Formula  Symmetry  System  Theory  Remark  Result
Pt7Sn  Fm-3m  Sb substituting for Sn, 1 in 4  rev-vdW-DF2  -  density of states within about 0.4 eV of the Fermi level 0.983 states/eV per atom
V2CdBr6  C2/m  -  r2SCAN+D3(BJ)  not the ground state  calculated band gap 1.9 eV
LaNi2BiAs  P4/nmm  (100) slab, 4.4 Å film  SevenNet-l3i5 (machine-learned potential)  doubtful: the cells may differ in a second way, such as a distortion that only some of them made, so their differences needn't come from the stated change  surface energy 0.6 J/m²
Hf2Zr5C7  R-3m  -  r2SCAN+SOC  -  density of states within about 0.4 eV of the Fermi level 0.135 states/eV per atom
Hg3Zn2Se2Te3  Cm  (010) surface, 8.7 Å film  PBEsol  -  ionization energy 5.1 eV
TaW5Mo6  Immm  -  r2SCAN+SOC  -  density of states within about 0.4 eV of the Fermi level 0.446 states/eV per atom
Sr2Rh  -  (111) film, about 8 Å thick, with La for the outermost Sr  WC  -  calculated band gap 0.0 eV
MgTaRu2  Fm-3m  (110) slab, 4.4 Å film  PBEsol  -  surface energy 2.4 J/m²